DFT results

Si at the Σ13 (510) symmetric tilt boundary with a [001] tilt axis in bcc molybdenum, with 1.32 solute atoms per square nanometre / RPBE (remark: the same calculation in r2SCAN missed its lab check) / E_seg at the most stable site (reference: most stable site in bulk Mo, negative = bound): -0.98 eV